Computed values

At the r2SCAN meta-GGA level, tetragonal Cu12Y (I4/mmm) shows a 450 nm reflectance of 57 %, a 550 nm reflectance of 60 %, a 633 nm reflectance of 68 % and a 650 nm reflectance of 71 %.
At the r2SCAN meta-GGA level, monoclinic RhPdMnSe4 (Cm) shows a maximum integrated spin magnetization within an atomic sphere of 4.09 μB.
According to r2SCAN+rVV10, cubic HgPo (Fm-3m) has an ε′(633 nm) of -3.5 and an optical dielectric constant (imaginary part, 633 nm) of 43.
According to r2SCAN meta-GGA, tetragonal CdMgSi2As4 (I-4) has an elastic tensor component C16 of -0.8 GPa.